Computed values

[HISS] Ge on Si's site near the interface of SiO2 on Si0.75Ge0.25(001) strained to Si, 4-coordinated site (all O) in amorphous SiO2, 3.0 Å away from interface 1 (remark: one site in one model; shallow levels aren't counted): q (E_VBM ≤ EF ≤ E_CBM, Si0.75Ge0.25) = 0.00 e
[HISS] B on Si's site near the interface of pseudomorphic Si0.75Ge0.25 on Si(001), distance from interface 1 into the Si0.75Ge0.25: 3.4 Å (remark: one site in one model; shallow levels aren't counted): q (E_VBM ≤ EF ≤ E_CBM, Si0.75Ge0.25) = -1 e